Simulation summary

When a parallel-stacked heterobilayer of HfSe$_2$ on ZrSe$_2$ switched from AbC AbC to AbC BcA by interlayer sliding (sites labeled bottom to top, uppercase for anions and lowercase for cations, strained to the same lattice parameter) is calculated with optB86b-vdW (remark: not checked against measurements; sensitive to the choice of valence shells), the interlayer binding energy (in AbC AbC stacking) is 22.99 meV/Å², the sliding barrier (out of AbC AbC stacking) is 37.34 meV per unit cell, the sliding barrier per area (out of AbC AbC stacking) is 3.074 meV/Å², the sliding barrier (out of AbC BcA stacking) is 2.46 meV per unit cell and the peak interlayer shear stress (out of AbC AbC stacking) is 544 MPa.
When Ga$_\text{In}$ in IGZO (P2/m) (row-ordered Ga/Zn, charge state 0, at the In site coordinated by 6 O (2.17–2.23 Å)) is calculated with r2SCAN (remark: such values missed their lab check, which had only other elements), the initial-state Ga 2p binding-energy shift from the perfect crystal (one atom 0.0 Å from the defect's centre) is 0.04 eV, the initial-state In 3d binding-energy shift from the perfect crystal (mean over 2 atoms 3.2 Å from the defect's centre) is 0.07 eV, the initial-state In 3d binding-energy shift from the perfect crystal (mean over 4 atoms 3.3 Å from the defect's centre) is 0.05 eV and the initial-state Zn 2p binding-energy shift from the perfect crystal (mean over 2 atoms 3.5 Å from the defect's centre) is 0.04 eV.
We ran r²SCAN+rVV10 on antipolar orthorhombic (Pbca) Hf0.5Zr0.5O2 with Dy on 6.25% of the cation sites and compensating vacancies on 1.56% of the O sites (stress-free, one quasi-random Hf15Zr15Dy2O63 cell) (remark: not checked against measurements; 4f levels left out) and found that its calculated band gap (counting any defect levels) is 3.91 eV.
We ran transition-state theory with Eckart tunneling on r²SCAN-D4//ωB97X-D3(BJ) on the gas-phase reaction Mo(MeCp)(CO)(NO) + B(OH)(OSiH3)2 → MoH(OB(OSiH3)2)(MeCp)(CO)(NO) (second reactant: a molecular model of boron's hydroxyl; surface modeled: silica) (remark: not checked against measurements) and found that its log10 of the rate constant in cm³ molecule⁻¹ s⁻¹ (100 °C, high-pressure limit) is -11.8, its log10 of the rate constant in cm³ molecule⁻¹ s⁻¹ (200 °C, high-pressure limit) is -12.7, its log10 of the rate constant in cm³ molecule⁻¹ s⁻¹ (300 °C, high-pressure limit) is -13.3 and its log10 of the rate constant in cm³ molecule⁻¹ s⁻¹ (400 °C, high-pressure limit) is -13.8.
We ran DD-r²SCAN on La on Hf's site next to a vacancy of O in monoclinic HfO2 (P21/c) (on the O site with 3 Hf neighbours at a mean 2.08 Å, net spin 0 μB at charge -1 and 1 μB at charge -2) (remark: such values missed their lab check) and found that its relaxation energy (charge -1, from the geometry of charge -2) is 0.86 eV, its Huang Rhys factor (charge -1, from the geometry of charge -2) is 21, its effective phonon energy (charge -1, along the -1/-2 configuration coordinate) is 32 meV, its relaxation energy (charge -2, from the geometry of charge -1) is 0.78 eV, its Huang Rhys factor (charge -2, from the geometry of charge -1) is 19 and its effective phonon energy (charge -2, along the -1/-2 configuration coordinate) is 31 meV.
When wz-ZnO with a cation-site Mg concentration of 50% ((0001) film, -3% biaxial strain, Zn$_{24}$Mg$_{24}$O$_{48}$ SQS cell, homogeneous polarization switching via the h-BN-like structure) is calculated with LDA (remark: the same calculation in r2SCAN+rVV10 missed its lab check; real films switch at far lower fields), the intrinsic coercive field from the path's steepest slope (forward) is 48.1 MV/cm and the intrinsic coercive field from the path's steepest slope (backward) is 47.0 MV/cm.
We ran LC-ωPBE-D3(BJ)/SMD//B3LYP-D4 on the aqueous cleavage of the Si-O bond of SiF-O at a corner of the cage Si4O6, whose other corners bear H (a cluster model of SiO2) by OH⁻ (explicit solvation by 3 further H2O, 1 mol dm⁻³ etchant, by an associative mechanism) (remark: this method missed its lab check; the change with temperature is unreliable) and found that its log10 of the Eyring rate per bond in s⁻¹ (80 °C, 1 mol/L of etchant) is 5.1.
We ran HSE06 on r²SCAN geometries on a Zn atom (bonded to 5 O at 1.94 to 2.25 Å) in non-crystalline In–Ga–Zn oxide with [In]:[Ga]:[Zn] = 1:3:2 (no defects, quench #1) (remark: such values missed their lab check; a learned potential made the glass) and found that its quadrupole coupling C_Q of ⁶⁷Zn is -21.4 MHz.
When a self-supporting film (orientation (100), thickness 0.52 nm) of cobalt (Fm$\bar{3}$m) (3 monolayers) is calculated with RPBE on rescaled PBEsol geometries, the largest atomic magnetic moment is 1.90 μB, the lowest atomic magnetic moment (negative if opposed to the largest) is 1.68 μB and the net sum of the atomic magnetic moments (per 3-atom cell) is 5.48 μB.
We ran optB88-vdW on rev-vdW-DF2 geometries on an ordered monolayer of the thiol C11H24S (R-SH → RS* + H*, R = undecyl, H* on a surface anion) on alpha-phase Al$_2$O$_3$ with a clean exposed (0001) plane (molecular coverage 3.41 nm⁻², 2 per periodic cell) (remark: this kind of calculation missed its lab check; such changes were mostly too negative) and found that its change in work function on coating (the step in the vacuum level, with no band bending) is 0.94 eV.
We ran r²SCAN+rVV10 on the band of the antisymmetric C-H stretch of CH3 bonded to N (the higher in wavenumber of 2 such; 6 modes per cell) at the reacting site after the step O-H* + SiMe2(NMe2)2 → O-SiMe(NMe2)2* + CH4 on Q³ α-cristobalite SiO$_2$(101) surface (4.9 SiOH nm⁻²) (A$_{cell}$ = 1.6 nm²) (remark: the product may have lower forms) and found that its mean length of the stretching bonds is 1.093 Å and its Cartesian force constant between the bond's two atoms (along the bond) is 29.7 eV/Å².
When a free-standing (010) film of 5 cation layers cut from monoclinic (P21/c) ZrO2 (bare) is calculated with r²SCAN+rVV10 (remark: not checked against measurements; it may have no barrier to the lower form; only metastable; the k-mesh can miss a band edge), the ionisation energy (face with the higher vacuum level) is 7.77 eV, the ionisation energy (face with the lower vacuum level) is 7.62 eV, the electron affinity (face with the higher vacuum level) is 4.17 eV, the electron affinity (face with the lower vacuum level) is 4.02 eV and the calculated band gap (counting any surface states) is 3.60 eV.